Simulation summary

| Formula | System | Theory | Remark | Result |
|---|---|---|---|---|
| amorphous InGaZnO₄ generated with a cooling rate of 3 K/ps | O atom (of a hydroxyl; neighbours Zn at 2.02 Å (which has 4 O), Ga at 2.16 Å (5 O), In at 2.32 Å (6 O); H at 0.991 Å; 0.99 Å from the defect) at interstitial H (charge +1; as a hydroxyl; nearest metals Zn at 2.4 Å, Zn at 2.5 Å, In at 2.6 Å, Ga at 2.9 Å and In at 3.0 Å), 1 eV broadening, energy scale calibrated to ZnO's measured peak | LAK with a full core hole on r2SCAN geometries | such values missed their lab check; a learned potential made the glass; includes a lasting rearrangement of the glass | oxygen K-edge XAS onset (0.25 Mb cross-section threshold) 533.67 eV; intensity-weighted mean energy of the O K-edge absorption (528–548 eV) 539.16 eV; energy position of peak 1 of 2 in the O K-edge X-ray absorption near-edge structure 535.3 eV; E_peak (O K-edge XAS, 2nd of 2 peaks) 539.2 eV |
| non-crystalline In–Ga–Zn oxide with [In]:[Ga]:[Zn] = 2:1:1 | O atom (of a hydroxyl; neighbours Zn at 1.97 Å (which has 4 O), Zn at 2.02 Å (4 O), In at 2.24 Å (6 O); H at 1.006 Å; 1.01 Å from the defect) at interstitial H (charge +1; as a hydroxyl; nearest metals Zn at 2.2 Å, Ga at 2.4 Å, Zn at 2.4 Å, In at 2.6 Å and In at 2.8 Å), 1 eV broadening, energy scale calibrated to ZnO's measured peak | LAK with a full core hole on r2SCAN geometries | such values missed their lab check; a learned potential made the glass | oxygen K-edge XAS onset (0.25 Mb cross-section threshold) 534.03 eV; intensity-weighted mean energy of the O K-edge absorption (528–548 eV) 539.42 eV; energy of the absorption maximum in the single-peaked O K-edge spectrum 539.3 eV |
| non-crystalline In–Ga–Zn oxide with [In]:[Ga]:[Zn] = 1:3:2 | O atom (neighbours Ga at 1.84 Å (which has 4 O), Ga at 1.85 Å (4 O), Zn at 1.97 Å (4 O)), defect-free, quenched sample 2, 1 eV broadening, energy scale calibrated to ZnO's measured peak | r2SCAN with a full core hole | such values missed their lab check; a learned potential made the glass | oxygen K-edge XAS onset (0.25 Mb cross-section threshold) 532.85 eV; intensity-weighted mean energy of the O K-edge absorption (528–548 eV) 538.38 eV; energy position of peak 1 of 2 in the O K-edge X-ray absorption near-edge structure 535.8 eV; E_peak (O K-edge XAS, 2nd of 2 peaks) 538.2 eV |
| amorphous Ga2O3 | O atom (neighbours Ga at 1.87 Å (which has 4 O), Ga at 1.91 Å (4 O), Ga at 1.93 Å (5 O); 2.3 Å from the defect) at an O vacancy (charge +2; the missing O was bonded to 3 Ga; nearest metals Ga at 2.0 Å, Ga at 2.1 Å, Ga at 2.7 Å, Ga at 3.0 Å and Ga at 3.0 Å), 1 eV broadening, energy scale calibrated to ZnO's measured peak | r2SCAN with half a core hole | such values missed their lab check; a learned potential made the glass | oxygen K-edge XAS onset (0.25 Mb cross-section threshold) 533.13 eV; intensity-weighted mean energy of the O K-edge absorption (528–548 eV) 539.14 eV; energy position of peak 1 of 3 in the O K-edge X-ray absorption near-edge structure 534.7 eV; E_peak (O K-edge XAS, 2nd of 3 peaks) 537.2 eV; hν at O K-edge XAS peak 3 of 3 543.4 eV |
| amorphous In-Zn-O with In:Zn = 1:1 | O atom (neighbours Zn at 1.94 Å (which has 4 O), In at 2.13 Å (6 O), In at 2.14 Å (6 O), Zn at 2.18 Å (5 O)), defect-free, quenched sample 2, 1 eV broadening, energy scale calibrated to ZnO's measured peak | r2SCAN with a full core hole | such values missed their lab check; a learned potential made the glass | oxygen K-edge XAS onset (0.25 Mb cross-section threshold) 531.41 eV; intensity-weighted mean energy of the O K-edge absorption (528–548 eV) 538.23 eV; energy position of peak 1 of 2 in the O K-edge X-ray absorption near-edge structure 533.0 eV; E_peak (O K-edge XAS, 2nd of 2 peaks) 538.2 eV |
| non-crystalline In–Ga–Zn oxide with [In]:[Ga]:[Zn] = 5:1:6 | O atom (of a hydroxyl; neighbours Zn at 2.05 Å (which has 4 O), In at 2.10 Å (6 O), In at 2.54 Å (6 O); H at 0.971 Å; 0.97 Å from the defect) at interstitial H (charge +1; as a hydroxyl; nearest metals Zn at 2.2 Å, Zn at 2.5 Å, In at 2.6 Å, In at 2.7 Å and Ga at 2.9 Å), 1 eV broadening, energy scale calibrated to ZnO's measured peak | LAK with a full core hole on r2SCAN geometries | such values missed their lab check; a learned potential made the glass | oxygen K-edge XAS onset (0.25 Mb cross-section threshold) 533.41 eV; intensity-weighted mean energy of the O K-edge absorption (528–548 eV) 538.97 eV; energy position of peak 1 of 2 in the O K-edge X-ray absorption near-edge structure 535.4 eV; E_peak (O K-edge XAS, 2nd of 2 peaks) 540.3 eV |
| amorphous In2O3 | O atom (neighbours In at 2.14 Å (which has 5 O), In at 2.14 Å (5 O), In at 2.15 Å (5 O), In at 2.23 Å (5 O)), defect-free, quenched sample 4, 1 eV broadening, energy scale calibrated to ZnO's measured peak | LAK with a full core hole on r2SCAN geometries | such values missed their lab check; a learned potential made the glass | oxygen K-edge XAS onset (0.25 Mb cross-section threshold) 531.47 eV; intensity-weighted mean energy of the O K-edge absorption (528–548 eV) 538.55 eV; energy position of peak 1 of 2 in the O K-edge X-ray absorption near-edge structure 533.2 eV; E_peak (O K-edge XAS, 2nd of 2 peaks) 538.8 eV |
| non-crystalline In–Ga–Zn oxide with [In]:[Ga]:[Zn] = 1:3:6 | O atom (neighbours Ga at 1.82 Å (which has 4 O), Ga at 1.84 Å (4 O), Zn at 2.12 Å (4 O); 2.24 Å from the defect) at an O vacancy (charge +2; the missing O was bonded to 1 Ga and 3 Zn; nearest metals Zn at 1.9 Å, Zn at 2.4 Å, Ga at 2.8 Å, Zn at 3.0 Å and Zn at 3.1 Å), 1 eV broadening, energy scale calibrated to ZnO's measured peak | LAK with a full core hole on r2SCAN geometries | such values missed their lab check; a learned potential made the glass | oxygen K-edge XAS onset (0.25 Mb cross-section threshold) 532.14 eV; intensity-weighted mean energy of the O K-edge absorption (528–548 eV) 538.64 eV; energy position of peak 1 of 4 in the O K-edge X-ray absorption near-edge structure 534.5 eV; E_peak (O K-edge XAS, 2nd of 4 peaks) 537.1 eV; hν at O K-edge XAS peak 3 of 4 538.3 eV; X-ray absorption peak energy Ep (O K edge, 4th of 4 peaks) 542.4 eV |
| non-crystalline In–Ga–Zn oxide with [In]:[Ga]:[Zn] = 4:2:3 | O atom (neighbours In at 2.10 Å (which has 6 O), In at 2.12 Å (6 O), In at 2.13 Å (6 O)), defect-free, quenched sample 1, 1 eV broadening, energy scale calibrated to ZnO's measured peak | r2SCAN with half a core hole | such values missed their lab check; a learned potential made the glass | oxygen K-edge XAS onset (0.25 Mb cross-section threshold) 531.38 eV; intensity-weighted mean energy of the O K-edge absorption (528–548 eV) 538.17 eV; energy position of peak 1 of 3 in the O K-edge X-ray absorption near-edge structure 533.3 eV; E_peak (O K-edge XAS, 2nd of 3 peaks) 538.4 eV; hν at O K-edge XAS peak 3 of 3 546.3 eV |
| non-crystalline In–Ga–Zn oxide with [In]:[Ga]:[Zn] = 3:1:2 | O atom (neighbours Zn at 1.89 Å (which has 4 O), Zn at 1.99 Å (5 O), In at 2.15 Å (5 O), In at 2.39 Å (4 O); 3.57 Å from the defect) at an O vacancy (charge 0; the missing O was bonded to 2 In and 1 Ga; nearest metals In at 1.7 Å, In at 1.9 Å, Ga at 2.3 Å, In at 3.3 Å and In at 3.7 Å), 1 eV broadening, energy scale calibrated to ZnO's measured peak | r2SCAN with a full core hole | such values missed their lab check; a learned potential made the glass; it may ionize in a larger cell | oxygen K-edge XAS onset (0.25 Mb cross-section threshold) 531.41 eV; intensity-weighted mean energy of the O K-edge absorption (528–548 eV) 538.54 eV; energy position of peak 1 of 3 in the O K-edge X-ray absorption near-edge structure 533.7 eV; E_peak (O K-edge XAS, 2nd of 3 peaks) 538.2 eV; hν at O K-edge XAS peak 3 of 3 540.6 eV |
| non-crystalline In–Ga–Zn oxide with [In]:[Ga]:[Zn] = 3:1:1 | O atom (neighbours Ga at 1.84 Å (which has 4 O), In at 2.12 Å (5 O), In at 2.15 Å (6 O)), defect-free, quenched sample 2, 1 eV broadening, energy scale calibrated to ZnO's measured peak | r2SCAN with a full core hole | such values missed their lab check; a learned potential made the glass | oxygen K-edge XAS onset (0.25 Mb cross-section threshold) 531.87 eV; intensity-weighted mean energy of the O K-edge absorption (528–548 eV) 538.49 eV; energy position of peak 1 of 4 in the O K-edge X-ray absorption near-edge structure 533.9 eV; E_peak (O K-edge XAS, 2nd of 4 peaks) 536.3 eV; hν at O K-edge XAS peak 3 of 4 541.6 eV; X-ray absorption peak energy Ep (O K edge, 4th of 4 peaks) 545.1 eV |